DFT results

LAK run on ordered ZrTe2.5S0.5 (Pm) (remark: doubtful: it includes the strain energy of another functional's geometry) finished: E_mix (ref. ZrS3 and ZrTe3, both P21/m) = 23.51 meV/atom